hybrid DFT (HSE06) predicts that Cu2HgGeSeS2Te (#8) has a calculated E_gap of 0.77 eV. r²SCAN+D3(BJ) gives Si6H22N2O6P2 (#14) an E_f of -0.57 eV per atom. hybrid DFT (HSE06) gives Fe3CoNi8 (#65) (+0.5% equibiaxial strain in (001)) a DOS within ~0.4 eV of E_F of 0.206 states/eV per atom, a spin polarisation of the electronic states near the Fermi level of 6.61 %, a maximum spin magnetic moment on a single atom of 3.472 Bohr magnetons, an E(ε) − E(0) of 0.361 meV per atom and an average in-plane stress (σ_xx + σ_yy)/2 (tensile > 0) of 1.153 GPa. DFT-PBEsol predicts that Ru7Al2 (P-3m1) (on the lattice of Fe7Al2) has a DOS within ~0.2 eV of E_F of 0.824 states/eV per atom, a spin polarisation of the electronic states near the Fermi level of -4.13 % and a maximum spin magnetic moment on a single atom of 0.587 Bohr magnetons.